Compound & System & Functional & Remark & log10[k(250 °C)/s⁻¹] for the adsorbed precursor state reacting \\
\hline
aminated monoclinic HfO2(001), with 3.8 bridging NH2 and 3.8 bridging OH per nm² & reaction N-H* + Ru(EtCp)2 → N-Ru(EtCp)* + EtCpH (Ru(EtCp)2 = bis(ethylcyclopentadienyl)ruthenium), 1.06 nm² cell, gas at 10 Pa & transition-state theory on optB88-vdW//r2SCAN+rVV10 & r2SCAN+rVV10 missed its lab check on sticking probabilities; crowded by its periodic images; the slab has a lower form; with estimated vibrations & -9.5 \\
clean ruthenium (0001) surface & reaction [C4H11O3Si]H* + HfCl4 → [C4H11O3Si]HfCl3* + HCl at a full inhibitor layer of butyltrihydroxysilane (bound by Si(nBu)(OH)3 → SiC4H11O3* + ½ H2; 5.1 per nm²), 1.57 nm² surface unit cell, gas-phase pressure of 10 Pa & transition-state theory on optB88-vdW//r2SCAN+rVV10 & not checked against measurements; with estimated vibrations & -0.1 \\
clean tungsten (110) surface & reaction Si(OH)(OtBu)3 → Si(OH)(OtBu)2* + OtBu* (Si(OH)(OtBu)3 = tris(tert-butoxy)(hydroxy)silane) at a full inhibitor layer of butanethiol (bound by BuSH → C4H9S* + ½ H2; 6.1 per nm²), 1.48 nm² surface unit cell, gas-phase pressure of 10 Pa & transition-state theory on optB88-vdW//r2SCAN+rVV10 & not checked against measurements; a surface atom is drawn up, over an unknown barrier; from a constrained structure, not a true saddle; with estimated vibrations & -112.7 \\
clean copper (111) surface & reaction Ru(EtCp)2 → Ru(EtCp)* + EtCp* (Ru(EtCp)2 = bis(ethylcyclopentadienyl)ruthenium) at a full inhibitor layer of 1,2,4-triazole (bound by triazole → C2H2N3* + ½ H2; 5.4 per nm²), less one molecule per cell,, 1.48 nm² surface unit cell, gas-phase pressure of 10 Pa & transition-state theory on optB88-vdW//r2SCAN+rVV10 & not checked against measurements; a lower path may exist; from a constrained structure, not a true saddle; the inhibitors move aside, over an unknown barrier; with estimated vibrations & -8.2 \\